* defective SrZrO3 in the perovskite structure with 1 O vacancy and 2 Zr-site Y per 8 f.u., lowest arrangement found, stress-free, space group Pm, pseudocubic axes a ≤ b ≤ c, single domain at 0 K and fixed strain: r²SCAN+rVV10 with PBEsol's Born charges and ε∞ (remark: this method missed its lab check; the cell is polar, so this may be a frozen ferroelectric's response) minimum eigenvalue of the total (electronic + ionic) dielectric tensor 26.9, principal static dielectric constant ε2 (ε1 ≤ ε2 ≤ ε3) 29.7, largest principal component of the total (electronic + ionic) static dielectric tensor 38.5
* perovskite-phase SrZrO3 with 1 magnesium and 2 niobium co-substituted for zirconium in every 8 formula units, lowest arrangement found, stress-free, space group P-1, pseudocubic axes a ≤ b ≤ c, single domain at 0 K and fixed strain: r²SCAN+rVV10 with PBEsol's Born charges and ε∞ (remark: this method missed its lab check) minimum eigenvalue of the total (electronic + ionic) dielectric tensor 36.9, principal static dielectric constant ε2 (ε1 ≤ ε2 ≤ ε3) 39.7, largest principal component of the total (electronic + ionic) static dielectric tensor 54.7
* K/Ta co-substituted Sr5Ti4O13 (Ruddlesden-Popper phase, 2 K replacing Sr and 2 Ta replacing Ti in 2 f.u.), lowest arrangement found, stress-free, space group C2, the ideal Ruddlesden-Popper cell's axes a ≤ b, single domain at 0 K and fixed strain: DFT (PBEsol) (remark: the same calculation in r2SCAN+rVV10 missed its lab check; a very soft mode makes the permittivity uncertain along one axis; functionals disagree over twofold along one direction; the cell is polar, so this may be a frozen ferroelectric's response) minimum eigenvalue of the total (electronic + ionic) dielectric tensor 26.1, principal static dielectric constant ε2 (ε1 ≤ ε2 ≤ ε3) 520, largest principal component of the total (electronic + ionic) static dielectric tensor 620
* defective BaZrO3 in the perovskite structure with 1 O vacancy and 2 Zr-site Al per 8 f.u., lowest arrangement found, stress-free, space group Amm2, pseudocubic axes a ≤ b ≤ c, single domain at 0 K and fixed strain: DFT-LDA (remark: the same calculation in r2SCAN+rVV10 missed its lab check) minimum eigenvalue of the total (electronic + ionic) dielectric tensor 32.5, principal static dielectric constant ε2 (ε1 ≤ ε2 ≤ ε3) 34.1, largest principal component of the total (electronic + ionic) static dielectric tensor 48.6